CuBiSeTe, neutral Se-on-Te antisite in a sheet, 32-atom cell by DFT-r2SCAN -> calculated largest spacing between adjacent energy levels near the Fermi level 0.417 eV, calculated HOMO-LUMO gap 0.417 eV
MgHgZn2Te4 in P3m1, (11-20) surface, 6.6 Å film by DFT-PBEsol -> ionization potential (IP) 5.42 eV
Bi4CuTe7 in P-3m1, point defect Ti_{Bi} (site 2 of 2), 1 in 12 by DFT (LDA) -> density of states N(E) averaged over approximately EF ± 0.4 eV 0.467 states/eV per atom
ZrTiNi2Ge4 in P4mm, As substituting for Ge (site 1 of 3), 1 in 16 by DFT (LDA) (remark: doubtful: it includes the strain energy of another functional's geometry) -> substitution energy -0.30 eV
Ga4Al4TeSe7 in P3m1, neutral Ga vacancy (site 1 of 4), 48-atom cell by HSE06+D3(BJ) -> calculated largest spacing between adjacent energy levels near the Fermi level 0.878 eV, calculated HOMO-LUMO gap 0.000 eV
CuNi2Ti in Pmmn, (100) surface, 6.3 Å film by DFT-r2SCAN -> average nearest-neighbor distance ⟨dNN⟩ 2.458 Å, film thickness (nucleus to nucleus) 4.258 Å, minimum nearest-neighbour distance 2.434 Å
CuY3GeS7 in P63, point defect Se_{S} (site 2 of 3), 1 in 28 by DFT-HSE06 -> substitution energy 0.37 eV
Cs2Al2P2S in C2/m, (110) surface, 11.2 Å film by DFT-r2SCAN -> surface energy γ 0.38 J m⁻²
CrW3 in Fm-3m, (110) surface, 8.7 Å film by DFT-r2SCAN -> average nearest-neighbor distance ⟨dNN⟩ 2.596 Å, film thickness (nucleus to nucleus) 6.555 Å, minimum nearest-neighbour distance 2.546 Å
Ni5PdCo in R3m, (11-20) surface, 3.8 Å film by DFT-PBEsol -> average nearest-neighbor distance ⟨dNN⟩ 2.339 Å, film thickness (nucleus to nucleus) 2.814 Å, minimum nearest-neighbour distance 2.200 Å
MgSnP, (10-11) film, about 8 Å thick (on the ordered crystal's own axes), with Ge for the outermost Sn by DFT-r2SCAN -> work function φ 4.21 eV
PtNi7Si4 in I-42m by PET-OMat-S (machine-learned potential) -> incompressibility 166 GPa
PdNb2 in I4/mcm, (101) surface, 7.9 Å film by DFT-r2SCAN -> surface energy γ 2.21 J m⁻²
AlCu7Y2 in P-4m2, point defect Vac_{Cu}^{×} (site 2 of 5), 40-atom cell, from the pure elements by DFT-r2SCAN -> defect formation energy 0.93 eV
CuAu2Pd5 in I4/mmm by OFR2 -> density of states N(E) averaged over approximately EF ± 0.4 eV 1.073 states/eV per atom
In2ZnTi9 in P4/mmm, point defect Vac_{Ti}^{×} (site 2 of 4), 24-atom cell, from the pure elements by DFT-r2SCAN -> defect formation energy 1.89 eV
Ni4CoSc5 in P4/mmm, (110) surface, 6.6 Å film by DFT-PBEsol -> average nearest-neighbor distance ⟨dNN⟩ 2.601 Å, film thickness (nucleus to nucleus) 4.461 Å, minimum nearest-neighbour distance 2.482 Å
Mn2MgO8 in P-3m1 by r²SCAN+rVV10 -> calculated direct gap Eg,dir 1.883 eV
WMo3S2Te6 in Cm by DFT-HSE06 -> calculated largest spacing between adjacent energy levels near the Fermi level 0.948 eV, calculated HOMO-LUMO gap 0.948 eV
Y2SnN in R-3m, neutral Sn vacancy, 28-atom cell, from the pure elements by optPBE-vdW -> defect formation energy 2.16 eV
Zn2Si3O8 in C2/m, point defect N_{O} (site 1 of 4), 1 in 24 by vdW-DF-cx -> net μ_spin per cell 1 μB, largest atomic spin magnetic moment 0.794 μB
AgYMg2 in Imm2 by DFT-r2SCAN -> calculated Eg 0.00 eV
LaBaNO in R3m by PBEsol+D3 -> CBM effective mass 0.72 m_0
Al2Ga3As5 in Cm, point defect In_{Ga} (site 2 of 2), 1 in 9 by evGW0@PBEsol -> calculated largest spacing between adjacent energy levels near the Fermi level 1.635 eV, calculated HOMO-LUMO gap 1.635 eV; vs experiment: Al0.40Ga0.60As (alloy, F-43m): band gap 1.92 eV (film, 296 K, band-edge photoluminescence peak energy, composition by AES)
Cd3MgTe4 in Pm, point defect Vac_{Mg}^{×}, 32-atom cell by DFT-HSE06 (remark: doubtful: a missing or small moment may come from starting with too little spin, or none) -> calculated largest spacing between adjacent energy levels near the Fermi level 1.790 eV
CuScOS in R-3m, (11-20) surface, 9.0 Å film by r²SCAN+rVV10 -> surface energy γ 1.07 J m⁻²
Al3Ni2Ru in P4/mmm by PET-OMat-S (machine-learned potential) -> elastic constant C44 106.0 GPa, Poisson's ratio (Hill) 0.271, vL (polycrystal) 6.604 km s⁻¹, transverse sound velocity vt of the polycrystalline aggregate 3.701 km s⁻¹, θD^el 527.1 K
SnC2N4 in Pn-3m by DFT-r2SCAN -> CBM effective mass 1.15 m_0
NiCo2W, (100)-cut slab, about 9 Å thick ({110} on the underlying tetragonal axes), with Fe for the outermost Co by DFT-HSE06 -> magnetization M 0.93 μ_B/atom
In5NiRh4 in P4/mmm, (110) surface, 8.8 Å film by DFT-HSE06 -> calculated Eg 0.00 eV
RuB in P63/mmc, (10-10) surface, 9.8 Å film by HSE12s -> work function φ 5.10 eV
Cr2Se2ClI in Pmm2, two-dimensional (2D) nanosheet, 1 layer by rVV10 -> calculated Eg 0.35 eV